First-principles data

| Compound | Space group | Case | Method | Result |
|---|---|---|---|---|
| MgB2Se4 | I4/m, #87 | - | DFT-LDA | hole conductivity effective mass (directional harmonic mean) 0.475 mₑ |
| Mn2FeCoAl8 | I4/mmm, #139 | - | DFT (PBEsol) | lowest zone-center optical phonon frequency (negative if imaginary) 146.4 1/cm |
| Hg6S3Se2Te | P31m | - | DFT (PBEsol) | atomic volume 28 Å3/atom |
| PSeCl | P3m1, #156 | on the lattice of AsSeCl | r2SCAN+D3(BJ) | lowest zone-center optical phonon frequency (negative if imaginary) -26.23 1/cm |